At the TM level, a neutral missing sulfur atom (VS) (site 6 of 6) in ordered Cd₀.₈₇₅Hg₀.₁₂₅S₀.₇₅Te₀.₂₅ in P3m1 (48-atom cell, from the pure elements) (remark: doubtful: it includes the strain energy of another functional's geometry) shows a formation energy E_f of 2.15 eV.
According to MACE-MPA-0 (machine-learned potential), Mn4Al3Zn in I4/mmm has a formation energy of -0.22 eV atom⁻¹.
According to r2SCAN, the (112̄0) surface of BaZn₂Sb₂ in P3̄m1 (9.1 Å film) has an IP of 3.66 eV.
At the PBEsol level, SrPdP in P6̄m2 shows a mean density of states in a window of roughly ±0.2 eV centred on EF of 0.464 states/eV per atom, a mean carrier speed at the Fermi energy of 5.828 10⁵ m/s, a VRH shear modulus G of 35.33 GPa, a polycrystalline Young's modulus (Hill) of 92.80 GPa, an elastic stiffness coefficient c11 of 160.2 GPa and an elastic stiffness coefficient c12 of 93.71 GPa.